Computed values

crystal; space group; case; method; result; experimental value
Heusler Co2NbGa(331); -; -; r²SCAN; workfunction 4.48 eV; -
Zr2O(11-22); P312, #149; -; GGA-PBEsol; surface energy per unit area 1.75 J/m^2; -
BaCuSe2; P2_1/c, #14; -; r²SCAN+rVV10; "shear modulus 21 GPa; Young's modulus E 56 GPa"; -
CaCu2O4; I4_1/a, #88; -; r²SCAN+U; "density ρ 5.02 g/cm3; ΔE vs. competing phases -81 meV/atom"; -
Dy2AsSe; Pmmn, #59; -; r²SCAN+rVV10; ΔHf -2.02 eV/atom; -
Cd3MnTe4; Pmm2, #25; -; r²SCAN+rVV10; net magnetization 0.00 μ_B/atom; -
NaLiS; P4/nmm, #129; -; r²SCAN; "density ρ 1.97 g/cm3; ΔE vs. competing phases -10 meV/atom; cohesive energy (E_coh) 3.27 eV/atom"; -
YAgS2; R3m; (0001) surface; r²SCAN; surface energy per unit area 0.53 J/m^2; -
Ba5Ti2W2O15; P-3m1, #164; -; HSE; computed minimum direct band gap 3.68 eV; -
ordered SiTe0.0625S1.9375; C2, #5; -; B3LYP; ΔHf -0.67 eV/atom; -
La5As4Se; Immm, #71; -; r²SCAN+rVV10; "shear modulus 44 GPa; Young's modulus E 110 GPa"; -
InSeS; P2_1/c, #14; -; G0W0@r²SCAN; computed G₀W₀ quasiparticle band gap 2.07 eV; -
Ni2PtB(010); Pnma, #62; -; r²SCAN; ΔE_ads of undissociated H2O at the r²SCAN level -0.81 eV; -
Fe7RhSe16(11-20); R-3, #148; spin-paired calculation; r²SCAN; surface energy per unit area 1.08 J/m^2; -
AlB2-type zirconium boride(10-11); -; -; r²SCAN+rVV10; workfunction 4.17 eV; ZrB2 (P6/mmm): work function = 3.7 eV (probably effective work function, type uncertain, thermionic emission)
La16MoPd15Sb32; I-42m; -; r²SCAN+rVV10; net magnetization 0.00 μ_B/atom; -
CuNi9O10; P-1, #2; -; r²SCAN+U; "shear modulus 95 GPa; Young's modulus E 247 GPa"; -
Ga7WSi8O28(10-1); P1, #1; -; r²SCAN; surface energy per unit area 1.20 J/m^2; -
Sr7Cu8MgO16; I-4m2; -; r²SCAN+U; computed E_gap 0.77 eV; -
Ta4CN; C2/m, #12; -; r²SCAN; ΔHf -0.82 eV/atom; -
Ruddlesden-Popper Ba2ZrO4; I4/mmm, #139; -; r²SCAN; "ε_STH − ε_VBM 1.52 eV; self-trapping energy EST of a hole 0.50 eV"; -
AgHg2BSe4; I-4, #82; -; r²SCAN+rVV10; net magnetization 0.00 μ_B/atom; -
BaCa2O3; P-3m1; -; DD-r²SCANH with spin-orbit coupling; computed E_gap 4.98 eV; -
K6PdSi2; R-3m; (0001) surface; r²SCAN; workfunction 1.84 eV; -
calcium gallogermanate; C2, #5; -; r²SCAN; r2SCAN high-frequency relative permittivity 3.32; -
Lu3Co2Si3; Cmcm, #63; -; r²SCAN; volume per atom 16.9 Å3/atom; -
CoGa15Bi8P8; C2, #5; -; r²SCAN+rVV10; "density ρ 6.34 g/cm3; ΔE vs. competing phases 125 meV/atom; cohesive energy (E_coh) 3.26 eV/atom; DOS at the Fermi level 0.12 per eV per atom"; -
Ta5NbC6; C2/m; -; r²SCAN; bulk modulus K 335 GPa; -
barium copper sulfide fluoride; P4/nmm, #129; -; r²SCAN+rVV10; bulk modulus K 71 GPa; -
Nd5AgSe8; I-4, #82; -; r²SCAN+rVV10; volume per atom 25.1 Å3/atom; -
Hf5Sn2; P-3m1, #164; -; r²SCAN; ΔHf -0.25 eV/atom; -
corundum-type diindium trisulfide; -; -; a fit to the RPA's screening (on r²SCAN's bands); reciprocal screening length 1.26 Å⁻¹; -